SiH3CH3 on the silicon-terminated IrSi(011) surface, Miller index referred to axes b < a < c; RPBE//rev-vdW-DF2 (remark: the same calculation in rev-vdW-DF2 missed its lab check); adsorption energy E_ads (negative = bound) 0.14 eV; ΔEf (vs. CH4(g), SiH4(g), H2(g)) 0.46 eV